{"formula": "Ti(NMe2)4 adsorbed on fluorinated rutile SnO2(110), with 4.7 terminal F and 4.7 bridging F per nm²", "case": "coverage 0.78 per nm², intact", "xc": "r2SCAN+rVV10", "remark": "the gap nearly closes, so it's sensitive to the cell and method; at best metastable, as a reacted form is lower in r2SCAN+rVV10", "non-local dispersion part of the adsorption energy [eV]": -0.71}
{"formula": "O3 adsorbed on fluorinated wurtzite ZnO(0001), with 5.6 bridging F per nm²", "case": "coverage 0.92 × 10¹⁴ cm⁻², molecular state", "xc": "r2SCAN+rVV10", "remark": "the gap nearly closes, so it's sensitive to the cell and method; the slab has an unscreened polarization field; a bond of the surface opens", "non-local dispersion part of the adsorption energy [eV]": -0.21, "change in vibrational zero-point energy (ZPE) due to adsorption [eV]": 0.03, "maximum adsorbate vibrational wavenumber (harmonic approximation) [cm^-1]": 1035}